Simulation summary

[LAK] Ba2AgAl2O6 in C2/m (remark: doubtful: it includes the strain energy of another functional's geometry): enthalpy of formation = -2.64 eV/atom
[rVV10] rhombohedral Sc2SeTe2 in No. 166: enthalpy of formation = -1.31 eV/atom
[PBEsol] Mn5PtNi2 in I4/mmm (remark: doubtful): enthalpy of formation = -0.06 eV/atom
[PBEsol] InNbPt2 in P4/mmm: enthalpy of formation = -0.53 eV/atom